Calculated properties

Calculations on the gas-phase reaction Co(MeCp)(chd) + NH3 → Co(NH2)(chd) + MeCpH (chd: 1,3-cyclohexadiene) with PBE0-D3(BJ) yield a magnitude of the transition state's imaginary frequency of 418 cm-1, a N-H distance in the transition state (breaking bond) of 1.651 Å, a Co-C distance in the transition state (breaking bond) of 3.043 Å, a C-H distance in the transition state (forming bond) of 1.193 Å and a Co-N distance in the transition state (forming bond) of 1.899 Å.
With HISS, we obtain for Y on Si's site in diamond cubic Si (Fd-3m) (net spin 1 μB at charge 0 and 0 μB at charge -1) (remark: other motions may carry the capture; such barriers missed their lab check, and real ones can be far lower) a Marcus capture barrier (electron capture at charge 0) of 0.63 eV.
Calculations on the etch step *WOCl2 + *Cl → WOCl3(g) (the W is an adatom, and takes Cl from the terrace) on W(110) at a terrace loading of 3.5 Cl/nm² (surface area of 1.13 nm² per cell) with RPBE//r²SCAN+rVV10 (remark: not checked against measurements; the product is barely a minimum) yield a reaction energy (to the adsorbed products, before desorption) of 0.65 eV.
With r2SCAN, we obtain for nitrogen at the oxygen position in hexagonal GeO2 (charge state -1) (remark: such values missed their lab check) an initial-state Ge 2p binding-energy shift from the perfect crystal (one atom 3.1 Å from the defect's centre) of -0.56 eV, an initial-state O 1s binding-energy shift from the perfect crystal (one atom 3.1 Å from the defect's centre) of -0.96 eV, an initial-state Ge 2p binding-energy shift from the perfect crystal (one atom 3.2 Å from the defect's centre) of -0.69 eV, an initial-state O 1s binding-energy shift from the perfect crystal (one atom 3.3 Å from the defect's centre) of -0.64 eV, an initial-state O 1s binding-energy shift from the perfect crystal (one atom 3.4 Å from the defect's centre) of -0.53 eV and an initial-state O 1s binding-energy shift from the perfect crystal (one atom 3.5 Å from the defect's centre) of -0.52 eV.
Calculations on a-InGaZnO (In:Ga:Zn = 4:2:3) with one O atom replaced by N (on O site, pre-defect bond distances 1.94 Å to Zn and 2.12/2.24/2.28 Å to In) with DD-PBE0 (remark: a learned potential made the glass; not checked against measurements, and a related check on crystals missed; a single hole may be bound too weakly; one site in one model) yield an effective correlation energy U of -0.33 eV.
With r²SCAN+rVV10, we obtain for polar Pca2₁ ZrO2 containing Y on 6.25% of cation sites together with compensating O-site vacancies on 1.56% of O sites (coherently strained (001) film, +3% biaxial, disorder represented by one Zr30Y2O63 quasirandom cell, single ferroelectric domain, 1-axis long, 3-axis parallel to the fluorite-referenced polarization) (remark: not checked against measurements) a piezoelectric constant d33,f of a clamped film (along its normal) of -7.89 pm/V.
Calculations on Al0.67Sc0.33N (wurtzite), In content 4.17% of cation sites (0 GPa, one Al30Sc16In2N48 quasirandom supercell, spatially uniform +P to −P switching through P6_3/mmc) with HSE06 on r²SCAN+rVV10 geometries (remark: not checked against measurements) yield a switching barrier of 94.2 meV per formula unit.
Calculations on ZnO:Si (P6₃mc) with [Si] = 5.9×10²⁰ cm⁻³ (1.39% of Zn sites) (non-SOC calculation, ordered array of neutral impurities, host at its undoped r2SCAN lattice constants) with r2SCAN (remark: not checked against measurements) yield a Fermi level above the conduction band edge (undoped host with as many electrons in jellium) of 1.222 eV.